{"compound": "monoclinic Ti2OSe2", "space_group": "P2_1/m", "method": "r²SCAN+rVV10", "largest atom-resolved magnetic moment [μ_B]": 0.41, "μ_0M [T]": 0.00, "absolute value of the spin polarization at E_F [%]": 3, "energy gain of the FM state over the most stable alternative spin configuration [meV per magnetic atom]": -12}
{"compound": "orthorhombic YMn3AlB", "space_group": "Amm2", "method": "DFT-r2SCAN", "largest atom-resolved magnetic moment [μ_B]": 3.02, "μ_0M [T]": 0.00, "absolute value of the spin polarization at E_F [%]": 0.00, "energy gain of the FM state over the most stable alternative spin configuration [meV per magnetic atom]": -6}
{"compound": "orthorhombic Ru3P4", "space_group": "Pmn2_1", "method": "r²SCAN+rVV10", "largest atom-resolved magnetic moment [μ_B]": 0.24, "μ_0M [T]": 0.01, "absolute value of the spin polarization at E_F [%]": 1}
{"compound": "V4MnNiIrSn", "space_group": "Pmmm", "method": "DFT-r2SCAN", "largest atom-resolved magnetic moment [μ_B]": 3.45, "μ_0M [T]": 0.28, "absolute value of the spin polarization at E_F [%]": 12}
{"compound": "Sc2TiAl", "space_group": "Pbcm", "method": "DFT-r2SCAN", "largest atom-resolved magnetic moment [μ_B]": 1.21, "μ_0M [T]": 0.00, "absolute value of the spin polarization at E_F [%]": 0.00, "energy gain of the FM state over the most stable alternative spin configuration [meV per magnetic atom]": -8}
{"compound": "monoclinic Ga2MoO5", "space_group": "P2/c", "method": "DFT-r2SCAN", "largest atom-resolved magnetic moment [μ_B]": 0.90, "μ_0M [T]": 0.00, "energy gain of the FM state over the most stable alternative spin configuration [meV per magnetic atom]": -15}
{"compound": "monoclinic Au2VSb", "space_group": "C2/m", "method": "r²SCAN+rVV10", "largest atom-resolved magnetic moment [μ_B]": 2.15, "μ_0M [T]": 0.00, "absolute value of the spin polarization at E_F [%]": 0.00, "energy gain of the FM state over the most stable alternative spin configuration [meV per magnetic atom]": -41}
{"compound": "monoclinic TiSi2O5", "space_group": "C2/m", "method": "r²SCAN+U", "largest atom-resolved magnetic moment [μ_B]": 0.99, "μ_0M [T]": 0.00, "energy gain of the FM state over the most stable alternative spin configuration [meV per magnetic atom]": -174}
{"compound": "monoclinic Ho2CrO5", "space_group": "C2/c", "method": "r²SCAN+U", "remark": "4f moments left out", "largest atom-resolved magnetic moment [μ_B]": 1.50, "μ_0M [T]": 0.21, "energy gain of the FM state over the most stable alternative spin configuration [meV per magnetic atom]": 1}
{"compound": "orthorhombic TiMn3RuP4", "space_group": "Pmc2_1", "method": "r²SCAN+rVV10", "remark": "the magnetic order is undecided", "largest atom-resolved magnetic moment [μ_B]": 3.57, "μ_0M [T]": 0.00, "absolute value of the spin polarization at E_F [%]": 0.00, "energy gain of the FM state over the most stable alternative spin configuration [meV per magnetic atom]": -40}
{"compound": "Ni9Sn", "space_group": "P4/mmm", "method": "DFT-PBEsol", "remark": "the magnetic order is undecided", "largest atom-resolved magnetic moment [μ_B]": 0.72, "μ_0M [T]": 0.39, "absolute value of the spin polarization at E_F [%]": 77, "energy gain of the FM state over the most stable alternative spin configuration [meV per magnetic atom]": 0.0}
{"compound": "monoclinic Cu3SnO5", "space_group": "P2_1/c", "method": "r²SCAN+rVV10", "largest atom-resolved magnetic moment [μ_B]": 0.61, "μ_0M [T]": 0.00, "energy gain of the FM state over the most stable alternative spin configuration [meV per magnetic atom]": -58}